Computed values

[PBEsol ΔSCF on r²SCAN+rVV10 geometries] hydroxylated α-Al₂O₃(11̄02) surface with 4.1 terminal and 4.1 bridging OH groups per nm², C atom (in C3H9Si; bonded to 3 H and Si; one of 3 alike) of reacted SiMe3Cl (split into C3H9Si (on O) and Cl (on Al)), θ = 0.82 nm⁻² (remark: not checked against measurements; other products may be lower): C 1s CLS (ref.: C bonded to 3 H and 1 Si in gas-phase TMSCl) = -0.73 eV
[DFT-r2SCAN] amorphous oxide with a metal composition of In:Ga:Zn = 3:1:1, In atom (bonded to 5 O; 3.97 Å from the defect) at an O vacancy with one H 2.2 Å away (charge -1; as H on metal; the missing O was bonded to 2 In and 1 Zn; the metals nearest to the vacant site are In at 1.6 Å, Zn at 1.7 Å, In at 2.4 Å, Ga at 3.3 Å and In at 3.5 Å) (remark: such values missed their lab check, which had only other elements; a learned potential made the glass; it may ionize in a larger cell; metals trap two of the electrons, and in HSE06 such forms are almost never as stable as charge +1): C_Q(¹¹⁵In) = 243 MHz, quadrupole asymmetry parameter η = 0.76
[HSE06//r²SCAN+rVV10] diamond(111), with one H on each top C atom, after adsorbing 2.3 HF per nm², surface unit cell of 0.88 nm² (remark: a rebuilt layer, which a real surface needn't reach; r2SCAN+rVV10 missed its lab check on level shifts): E_HOMO of the slab's top half (vs. vacuum level) = -5.21 eV, conduction band minimum of the slab's upper half relative to vacuum = -0.92 eV
[r²SCAN+rVV10] α-cristobalite SiO2(101) with 4.9 single silanols per nm², band of the Si-O stretch of O bonded to Si and Zr (one mode per cell) at the reacting site before the step Zr-O-H* + Hf(NMe2)4 → Zr-O-Hf(NMe2)3* + HNMe2 (earlier: ZrCl4 binds at O-H and loses Cl as HCl, then H2O replaces the grafted group's Cl with OH, releasing HCl (three times)), 1.6 nm² cell (remark: such values missed their lab check in r2SCAN+rVV10): vibrational frequency in the harmonic approximation = 1036 cm^-1, harmonic frequency with H replaced by D = 1028 cm^-1
[LAK with a full core hole on r²SCAN geometries] a-InGaO (In:Ga = 1:2), O atom (neighbours Ga at 1.77 Å (which has 4 O), In at 2.01 Å (5 O)), pristine, quenched model 4, 1 eV broadening, energies calibrated against the measured ZnO peak (remark: such values missed their lab check; a learned potential made the glass): X-ray absorption onset E_onset at the O K edge (0.25 Mb criterion) = 530.55 eV, center of gravity of the O K-edge absorption from 528 to 548 eV = 538.01 eV, O K-edge XANES peak energy (peak 1 of 3) = 534.8 eV, energy of the 2nd of 3 peaks in the O K-edge XANES = 537.6 eV, O K-edge XAS peak energy E_peak (3rd of 3) = 540.7 eV
[HSE06 ΔSCF on r²SCAN geometries] a-InZnO (In:Zn = 5:1), metal atom (of those within 4 Å) whose 1s level changes most at interstitial H (charge +1) (remark: not checked against measurements; a learned potential made the glass; without the cell's charged background, about 0.2 eV higher per unit of positive charge; some sites include a lasting rearrangement of the glass): average Zn 2p chemical shift at 7 zinc sites from the mean zinc binding energy in the defect-free film = 0.19 eV, lowest Zn 2p binding energy shift among 7 Zn sites with respect to the Zn average in the defect-free film = -0.38 eV, Zn 2p chemical shift with respect to the average Zn 2p binding energy in the defect-free film, highest of 7 sites where that atom is zinc = 0.59 eV
[harmonic transition-state theory on r²SCAN+rVV10//rev-vdW-DF2] the reaction Ir(MeCp)(chd)* → Ir(chd)* + (MeCp)* on Ir(211) precovered with 1.6 (MeCp) per nm², 1.82 nm² cell, chd: 1,3-cyclohexadiene (remark: the same calculation in rev-vdW-DF2 missed its lab check on clean surfaces' barriers; an adsorbate's ring lies on the surface, and has nearly left its metal; may be too fast, as any rise to the separated fragments isn't counted): lg(k_fwd/s⁻¹) at 200 °C = 6.8, lg(k_fwd/s⁻¹) at 300 °C = 8.1, lg(k_fwd/s⁻¹) at 400 °C = 8.9
[DFT-r2SCAN] near-interface Si dangling bond with three C back-bonds at Al₂O₃/4H-SiC(0001), 0.8 Å into the 4H-SiC from interface 1, the Si face, (0001), of 4H-SiC against Al2O3, total charge 0, reaction: Si• + HCl → Si-Cl + H (remark: one path at one site in one model; the start was held apart, and is no minimum; a doubtful saddle; no saddle lies above both ends; not checked against measurements): forward energy barrier = 0.00 eV